ωB97M-V/SMD//B3LYP-D4 run on second saddle point along the reaction path for Ga–P bond rupture by H3PO4 in water-solvated Ga(OH)2(H2O)-PH2 (cluster model for GaP), no further explicit waters, etchant at 1 mol/L, a path on which the metal first binds the new group; at this point: 3 H transfers finished: bond order (Wiberg) of the Ga–P linkage to the departing fragment = 0.80, net atomic charge of the gallium centre from intrinsic atomic orbitals = 1.18 e, partial charge on the leaving phosphorus from intrinsic atomic orbital analysis = 0.02 e